Crystal; Method; Distance to the nearest Al atom (at the easiest hop's saddle) [Å]; Height above the clean surface's outermost atom (at the easiest hop's saddle) [Å]; Bader charge (at the easiest hop's saddle) [e]; Magnitude of its Hirshfeld spin moment (at the easiest hop's saddle) [μB]
isolated N adatom on Al(110); r²SCAN+rVV10; 1.86; 0.29; -2.44; 0.00